DFT results

At the transition-state theory on HSE06-D3(BJ)//r2SCAN+rVV10 level, the etch step (*Si)2Si(OH)2 + H2O(g) → (*Si)Si(OH)3 + *SiH (H2O breaking the Si-Si back bond; once the site has reacted with 1 H2O) on Si(100)-(2×1):H with one H on each dimer atom (periodic surface cell, 1.18 nm² in area) (remark: r2SCAN+rVV10 missed its lab check on barriers) shows a log10 of the rate per empty site in s⁻¹ for gas-phase reactant at 1 Torr crossing the barrier at 25 °C of -13.6, a log10 of the rate per empty site in s⁻¹ for gas-phase reactant at 1 Torr crossing the barrier at 250 °C of -7.1, a log10 of the rate per empty site in s⁻¹ for gas-phase reactant at 1 Torr crossing the barrier at 600 °C of -3.6, a common logarithm of the elementary-step rate constant in s⁻¹ at 25 °C, referenced to the adsorbed state of -10.0, a common logarithm of the elementary-step rate constant in s⁻¹ at 250 °C, referenced to the adsorbed state of -0.7 and a common logarithm of the elementary-step rate constant in s⁻¹ at 600 °C, referenced to the adsorbed state of 4.2.

At the transition-state theory on RPBE//r2SCAN+rVV10 level, the etch step (*O)2SiF2 + HF(g) → (*O)SiF3 + *OH (HF breaking the Si-O back bond, with a neighbouring group of the surface as the proton's relay; once the site has reacted with 1 HF) on amorphous SiO2 surface bearing 4.1 OH per square nanometre (four-coordinate silicon site, initial bond distances 1.57 and 1.58 Å to fluorine, 1.59 and 1.61 Å to oxygen, 1.45 nm² cell) (remark: r2SCAN+rVV10 missed its lab check on barriers; a lower path may exist; one patch of a glass that a learned potential made; one site of one small amorphous model; the surface is metastable, as it has a lower form) shows a log10 of the rate per empty site in s⁻¹ for gas-phase reactant at 1 Torr crossing the barrier at 25 °C of -27.7, a log10 of the rate per empty site in s⁻¹ for gas-phase reactant at 1 Torr crossing the barrier at 250 °C of -14.6, a log10 of the rate per empty site in s⁻¹ for gas-phase reactant at 1 Torr crossing the barrier at 600 °C of -7.6, a common logarithm of the elementary-step rate constant in s⁻¹ at 25 °C, referenced to the adsorbed state of -21.5 and a common logarithm of the elementary-step rate constant in s⁻¹ at 250 °C, referenced to the adsorbed state of -6.8.